We ran DFT-r2SCAN on ZnPtO3 in Cmmm and found that its density ρ is 9.182 g/cm³, its average nearest-neighbor distance is 1.997 Å, its length of lattice vector a is 7.065 Å, its b-axis length is 10.01 Å, its unit-cell parameter c is 3.155 Å and its average nearest-neighbor distance at the 4-coordinate Zn site is 2.050 Å.